DFT results

isolated HCl molecule on unsupported graphene with a V6 pore (one hexagon removed) terminated by 6 H atoms, one per edge atom, at the transition state for passing through
functional: r²SCAN+rVV10
pore widening as mean in-plane displacement of the nearest H atoms away from the guest: 0.15 Å
pore widening as mean in-plane displacement of the nearest C atoms away from the guest: 0.07 Å